Simulation summary

Calculations on a 5-atom antimony cluster adsorbed on the α-cristobalite SiO2(101) surface bearing 2.4 trimethylsiloxy and 2.4 OH groups per nm² (best structure from the search, no reaction with the substrate) with PBEsol (remark: the same calculation in r2SCAN+rVV10 missed its lab check; an atom lies within the surface; includes the cost of raising sunken adatoms to the surface) yield an E_b/n relative to isolated adatoms (positive = attractive) of 2.46 eV.
Calculations on Nb_2 supported on the 0.5 ML (2×1) phase of O chemisorbed in the threefold hollows of Mo(110) (most stable structure found, including reactions with the surface) with PBEsol (remark: the same calculation in r2SCAN+rVV10 missed its lab check; it reacts with the surface, and a lower structure may well be missing) yield an E_b/n relative to isolated adatoms (positive = attractive) of 1.01 eV and an energy per metal atom referenced to the bulk phase of the metal of 0.22 eV.
Calculations on a 5-atom Mg cluster on bare β-Mo2N(001) (lowest form found, unreacted with the surface) with r2SCAN+rVV10 (remark: this method missed its lab check; a larger cell may hold a lower, longer shape; the slab's magnetism may be an artefact) yield an E_b/n relative to isolated adatoms (positive = attractive) of 0.38 eV, an adatom detachment energy (one atom, final state an isolated adatom) of 0.35 eV, an energy per metal atom referenced to the bulk phase of the metal of -0.43 eV, an E_b/n relative to isolated gas-phase atoms (positive = bound) of 2.24 eV and an E_3 + E_2 − E_N (adsorbed clusters, N the total number of atoms) of 0.78 eV.
Calculations on a 2-atom Mg cluster on Ru(0001) covered by a full monolayer of H in fcc hollow sites (best structure from the search, no reaction with the substrate) with PBEsol (remark: the same calculation in r2SCAN+rVV10 missed its lab check) yield an E_b/n relative to isolated adatoms (positive = attractive) of 0.07 eV, an adatom detachment energy (one atom, final state an isolated adatom) of 0.14 eV, an energy per metal atom referenced to the bulk phase of the metal of 0.11 eV and an E_b/n relative to isolated gas-phase atoms (positive = bound) of 1.60 eV.
With PBEsol, we obtain for Rh(111)-supported Pt4 cluster (best structure from the search, no reaction with the substrate) (remark: the same calculation in r2SCAN+rVV10 missed its lab check; a larger cell may hold a lower, longer shape) an E_b/n relative to isolated adatoms (positive = attractive) of 0.49 eV, an adatom detachment energy (one atom, final state an isolated adatom) of 0.58 eV, an energy per metal atom referenced to the bulk phase of the metal of 0.69 eV and an E_2 + E_2 − E_N (adsorbed clusters, N the total number of atoms) of 1.06 eV.
Calculations on Mn_6 on unpassivated Si(100) p(2×2) (buckled-dimer reconstruction) (best structure from the search, no reaction with the substrate) with r2SCAN+rVV10 (remark: this method missed its lab check; an atom lies within the surface; the intact adatom is only metastable; the flat form isn't level) yield an E_b/n relative to isolated adatoms (positive = attractive) of 0.26 eV.
Calculations on Ti(0001)-supported Pd6 cluster (best structure from the search, no reaction with the substrate) with RPBE (remark: the same calculation in r2SCAN+rVV10 missed its lab check; the slab's magnetism may be an artefact) yield an E_b/n relative to isolated adatoms (positive = attractive) of 0.06 eV, an E_b/n relative to isolated gas-phase atoms (positive = bound) of 4.29 eV and an E_3 + E_3 − E_N (adsorbed clusters, N the total number of atoms) of 0.02 eV.
Calculations on Ag(111)-supported Mg3 cluster (best structure from the search, no reaction with the substrate) with RPBE (remark: the same calculation in r2SCAN+rVV10 missed its lab check) yield an E_b/n relative to isolated adatoms (positive = attractive) of 0.17 eV, an adatom detachment energy (one atom, final state an isolated adatom) of 0.36 eV, an energy per metal atom referenced to the bulk phase of the metal of 0.27 eV and an E_b/n relative to isolated gas-phase atoms (positive = bound) of 1.06 eV.